RPBE predicts that iridium (Ir) [Fm-3m] has an a of 3.885 Å.
rev-vdW-DF2 predicts that an adlayer of CH3CH(CH2)CH3 on Al/Ir-terminated IrAl(110) (1.02 nm² cell) has a work function at a coverage of 3.9 per nm² of 4.24 eV, an adsorbate Bader charge, averaged over the adlayer, at 3.9 adsorbates/nm² of -0.20 e, a work function at a coverage of 4.9 per nm² of 4.15 eV, an adsorbate Bader charge, averaged over the adlayer, at 4.9 adsorbates/nm² of -0.23 e, a work function at a coverage of 5.9 per nm² of 4.13 eV and an adsorbate Bader charge, averaged over the adlayer, at 5.9 adsorbates/nm² of -0.24 e.
transition-state theory on r²SCAN+rVV10 gives the reaction OH* + BuSH → SBu* + H2O (BuSH = butanethiol) on hydroxylated monoclinic ZrO2(-111), with 4.5 bridging OH per nm² (1.33 nm² cell, gas at 10 Pa) (remark: this method missed its lab check on sticking probabilities; no saddle was found) a log10 of the reaction probability per surface collision at 250 °C of -0.8.
r²SCAN+rVV10 gives single Hf atom on suspended single-layer GaS with one V_S in the top face (at the saddle point for penetration through the sheet) a h above the central plane of the sheet of -3.69 Å, a net atomic charge of Hf from Bader analysis of 1.31 e, a Hirshfeld spin moment of Hf of 1.53 μ_B, a total magnetic moment of 2 μ_B, a distance of closest approach between Hf and S atoms of 2.40 Å and a distance of closest approach between Hf and Ga atoms of 3.16 Å.
DFT (r2SCAN) predicts that He interstitial at the (112) coherent twin boundary in wolfram (W) [Im-3m] (remark: not checked against measurements; may not be converged with the cell's size) has a ΔE_seg, most favourable site in the fault, negative values favouring segregation of -1.146 eV.
r²SCAN+rVV10 predicts that wurtzite AlN with Be on 6.25% of the cation sites and compensating vacancies on 2.08% of the N sites (unstressed, one Al45Be3N47 SQS, +P to −P along the lowest unconstrained path located, 48 f.u. switched) (remark: not checked against measurements) has an activation barrier for ferroelectric switching of 80.0 meV per formula unit.
optB88-vdW//rev-vdW-DF2 predicts that the reaction SiN(CH3)2* → N(CH3)2* + Si* on Si-terminated IrSi(011) (axes b < a < c) (remark: not checked against measurements) has a reaction energy for separately adsorbed reactants and products of 0.13 eV.
DD-PBE0 predicts that an interstitial O2 molecule in 4:1:1 amorphous In-Ga-Zn oxide (ratio In:Ga:Zn) (void-adjacent site where it sits as triplet O2 in charge state 0, neither O bonded to a metal) (remark: a learned potential made the glass; not checked against measurements, and a related check on crystals missed; one site in one model) has a U_eff of -0.02 eV.
PBEsol on HSE06 geometries gives Ge on Ga's site next to a vacancy of Ga in wurtzite GaN [P63mc] (charge +1, spin 3/2, about C1 symmetry, nucleus: Ge with 4 N at 1.81 to 1.90 Å, part of the defect, 5.13 Å from the atom with the most spin) (remark: the ground state is unsure) a ⁷³Ge NQCC (eQV_zz/h) of 26.8 MHz and a net spin within the atom's Voronoi cell of 0.000 electrons.
r²SCAN+rVV10 predicts that the reaction Si-O + HBr → Si-Br + H-O of one molecule with one Si-O bond in OSG (SiCOH) with one methyl group per Si atom (modeled as Si22C22O33H66) (at a typical Si–O–Si linkage of 148°, breaking bond 1.63 Å, target Si bonded to 3 O and 1 C, leaving O to 2 Si) (remark: barely checked against measurements; the glass is a bond-switching model; probably about 0.2 eV too low, to judge by coupled cluster on molecules) has a TS energy (relative to the isolated molecule and bare glass) of 1.20 eV and a barrier to reaction from the molecule's energetically most favourable state beside the bond of 1.45 eV.
ωB97M(2)//PBE0-D3(BJ) gives the gas-phase reaction BH2Me → BHMe + H (remark: not checked against measurements) a BDE_298 of 437.0 kJ/mol.
r²SCAN-D4//PBE0-D3(BJ) gives the gas-phase reaction SiH4 → SiH3 + H (remark: not checked against measurements) a reaction enthalpy ΔrH at T = 298 K of 366.0 kJ/mol.